[HSE06 hybrid DFT] Lu2NiCoO6 (space group P2_1/c, monoclinic): magnetic moment = 0.30 μ_B/atom
[HSE06 hybrid DFT] Au2O3 (space group Fdd2, orthorhombic): magnetic moment = 0.00 μ_B/atom
[r2SCAN meta-GGA] Ca2Ni5B2 (space group R-3m): magnetic moment = 0.00 μ_B/atom
[r2SCAN+rVV10] Hg3BeTe2Cl4 (space group Cc): magnetic moment = 0.00 μ_B/atom
[rev-vdW-DF2] LiBiTe2 (space group I4_1/amd, tetragonal): magnetic moment = 0.00 μ_B/atom
[r2SCAN meta-GGA] Fr5Cu4O7(O2) (space group P1, triclinic) (remark: the magnetic order is undecided): magnetic moment = 0.06 μ_B/atom
[r2SCAN+rVV10] CdSbAsO6 (space group P312, trigonal): magnetic moment = 0.00 μ_B/atom
[r2SCAN meta-GGA] CuNb(BO3)2 (space group R-3, rhombohedral): magnetic moment = 0.00 μ_B/atom
[r2SCAN+rVV10] RbMn2Zn2As3 (space group P-4m2): magnetic moment = 0.00 μ_B/atom
[r2SCAN meta-GGA] LuCoSi2 (space group Cmcm, orthorhombic): magnetic moment = 0.00 μ_B/atom
[HSEsol] RbBiHf2O6 (space group Pmm2, orthorhombic): magnetic moment = 0.00 μ_B/atom
[r2SCAN meta-GGA] Na6LiSe3F (space group P6_3mc, hexagonal): magnetic moment = 0.00 μ_B/atom
[r2SCAN+rVV10] Cs4MgI6 (space group Im-3m, cubic): magnetic moment = 0.00 μ_B/atom
[DFT (PBE)] SmTe (space group Fm-3m, cubic) (remark: 4f moments left out): magnetic moment = 0.00 μ_B/atom
[r2SCAN meta-GGA] Na2HfO3 (space group C2/c, monoclinic): magnetic moment = 0.00 μ_B/atom
[r2SCAN meta-GGA] K3LaBi2 (space group Ibam): magnetic moment = 0.00 μ_B/atom
[r2SCAN meta-GGA] Pd5PtSn3 (space group P6_3/mcm, hexagonal): magnetic moment = 0.00 μ_B/atom
[r2SCAN+rVV10] Nb2C (space group P-3m1, trigonal): magnetic moment = 0.00 μ_B/atom
[r2SCAN meta-GGA] Ti2NbFe3C (space group I41/amd): magnetic moment = 0.74 μ_B/atom
[r2SCANh] Rb4SnO4 (space group P-1, triclinic): magnetic moment = 0.00 μ_B/atom
[r2SCAN meta-GGA] UWB4 (space group Cmmm, orthorhombic): magnetic moment = 0.00 μ_B/atom
[r2SCAN meta-GGA] TiRuO4 (space group Cmmm): magnetic moment = 0.00 μ_B/atom
[DFT (PBE)] CsHgI (space group P6_3/mmc, hexagonal): magnetic moment = 0.00 μ_B/atom
[r2SCAN+rVV10] Zn2SiS4 (space group I-4): magnetic moment = 0.00 μ_B/atom
[r2SCAN+D4] C6O6N3I3 (space group C2/c, monoclinic): magnetic moment = 0.00 μ_B/atom
[r2SCAN+U] TiHCl2 (space group C2/m, monoclinic): magnetic moment = 0.00 μ_B/atom
[r2SCAN meta-GGA] La2CoCrO6 (space group P2_1/c, monoclinic): magnetic moment = 0.30 μ_B/atom
[r2SCAN meta-GGA] Ti3ZnN (space group Pm-3m): magnetic moment = 0.00 μ_B/atom
[r2SCAN+rVV10] Cu13Ti5Te11Se5 (space group P1, triclinic) (remark: the magnetic order is undecided): magnetic moment = 0.03 μ_B/atom
[r2SCAN meta-GGA] Co6Fe3Si3O16 (space group C2, monoclinic): magnetic moment = 0.79 μ_B/atom
[r2SCAN meta-GGA] Zr5Pb (space group P-62m): magnetic moment = 0.00 μ_B/atom
[HSE06 hybrid DFT] BaLaScHfO6 (space group R3, rhombohedral): magnetic moment = 0.00 μ_B/atom